First-principles data

Zr₂Mo₄Zn₃C₃ (space group C2/c, monoclinic) by r²SCAN → V_zz at the Zr nucleus 4.37 ×10²¹ V/m², EFG asymmetry parameter η at the Zr site 0.54, absolute value of the nuclear quadrupole coupling constant of zirconium 18.6 MHz, max. NQR freq. (Zr) 5.32 MHz
VRu2Ir (space group Ama2) by r²SCAN → V_zz at the V nucleus -1.70 ×10²¹ V/m², EFG asymmetry parameter η at the V site 0.20, absolute value of the nuclear quadrupole coupling constant of vanadium 2.13 MHz, max. NQR freq. (V) 0.455 MHz
ThCoSiC (space group P4/nmm, tetragonal) by r²SCAN → V_zz at the Th nucleus 2.53 ×10²¹ V/m², EFG asymmetry parameter η at the Th site 0.00, absolute value of the nuclear quadrupole coupling constant of thorium 191 MHz, max. NQR freq. (Th) 57.2 MHz, V_zz at the Co nucleus -1.87 ×10²¹ V/m², EFG asymmetry parameter η at the Co site 0.00
Ta₅W₅Mo₂ (space group C2/m, monoclinic) by r²SCAN → V_zz at the Mo nucleus 0.82 ×10²¹ V/m², EFG asymmetry parameter η at the Mo site 0.62, absolute value of the nuclear quadrupole coupling constant of molybdenum 0.434 MHz, max. NQR freq. (Mo) 0.122 MHz
La₃Bi₂Se (space group P3̄m1, trigonal) by r²SCAN+rVV10 → V_zz at the Bi nucleus 2.33 ×10²¹ V/m², EFG asymmetry parameter η at the Bi site 0.00, absolute value of the nuclear quadrupole coupling constant of bismuth 23.8 MHz, max. NQR freq. (Bi) 3.97 MHz, V_zz at the Se nucleus -3.11 ×10²¹ V/m², EFG asymmetry parameter η at the Se site 0.00
Ba₃Ag₂Ga₂ (space group C2/m, monoclinic) by r²SCAN → V_zz at the Ag nucleus -10.8 ×10²¹ V/m², EFG asymmetry parameter η at the Ag site 0.36, V_zz at the Ga nucleus -4.71 ×10²¹ V/m², EFG asymmetry parameter η at the Ga site 0.78, absolute value of the nuclear quadrupole coupling constant of gallium 19.5 MHz, max. NQR freq. (Ga) 10.7 MHz
MgZrHg₂ (space group P4/mmm, tetragonal) by r²SCAN → V_zz at the Mg nucleus -0.01 ×10²¹ V/m², V_zz at the Zr nucleus 5.19 ×10²¹ V/m², EFG asymmetry parameter η at the Zr site 0.00, absolute value of the nuclear quadrupole coupling constant of zirconium 22.1 MHz, max. NQR freq. (Zr) 6.62 MHz
HfNb₅ (space group Cmmm, orthorhombic) by r²SCAN → V_zz at the Hf nucleus 4.29 ×10²¹ V/m², EFG asymmetry parameter η at the Hf site 0.68, absolute value of the nuclear quadrupole coupling constant of hafnium 350 MHz, max. NQR freq. (Hf) 71.3 MHz